Crystal & Method & Critical electric field strength E$_{cr}$ [MV/cm] \\
\hline
3C-GaN (40 µm thick, doping 2e15 cm⁻³) & VASP (mBJ) & 1.81 \\